Simulation summary

Within r2SCAN+rVV10, a single Pt adatom on monolayer 1T-SnS2 is found to have a d$_{min}$(adatom–S) at the saddle point of the lowest-energy hopping path of 2.30 Å, a height above the topmost atom of the clean surface at the saddle point of the lowest-barrier hop of 1.00 Å, a Bader partial charge at the lowest-barrier hop's transition state of 0.05 e and a Hirshfeld spin moment (absolute value) of the diffusing adatom at the top of the lowest hopping barrier of 0.00 Bohr magnetons.